DFT results

Crystal, System, Method, Remark, Result
amorphous Ta₂O₅ network, "one triplet O2 molecule, at one cell's bottleneck, in a ring of 6 Ta and 6 O atoms, centred 1.67 Å from the nearest atom of the undisturbed glass, closest contact O to O 2.32 Å", transition-state theory on r²SCAN+rVV10, not checked against measurements; a learned potential made the glass; bonds of the glass change; the search can miss sites where the gas takes an electron or reacts; uncertain by an order of magnitude or more; a real film may be far more permeable, "log10(P in mol/m/s/Pa) for the given cell, dilute-gas regime, 25 °C -50.3; log10(P in mol/m/s/Pa) for the given cell, dilute-gas regime, 200 °C -37.6; log10(P in mol/m/s/Pa) for the given cell, dilute-gas regime, 400 °C -31.0"
"In-Ga-Zn oxide (amorphous, 10:1:1 metal atomic ratio)", "In atom (bonded to 6 O at 2.06 to 2.29 Å) (the lower in coupling of 2 such), defect-free, melt-quenched sample 5", r²SCAN with semicore states, "such values missed their lab check, which had only other elements; a learned potential made the glass", ¹¹⁵In C_Q -208 MHz